Computed values

| Compound | System | Functional | Remark | Result |
|---|---|---|---|---|
| Ru at the coincidence interface of Rh(111) with two sheets of graphene | 1 solute per 0.81 nm², 13:16 surface-cell coincidence, twist 13.9°, graphene strain -1.6% and -1.6% | r²SCAN+rVV10 | not checked against measurements; an idealized interface, with no sites tried inside the graphene; the host has moments that may be an artifact | free-surface segregation energy from a substitutional site in bulk Rh (negative if bound) (solute on the graphene fracture surface) 5.38 eV |
| Zn at the Rh(111)/TaN(0001) coincidence interface with N-terminated WC-type TaN | 1 solute per 1.00 nm², 16:13 surface unit cell match, twist angle 13.9°, TaN strain 1.5% and 1.5% | r2SCAN | not checked against measurements; an idealized interface, with no sites tried inside the TaN; the host has moments that may be an artifact; the fracture surfaces are metastable | ΔE_seg^s, bulk Rh substitutional site → Rh fracture surface (negative if segregation is favored) -0.58 eV |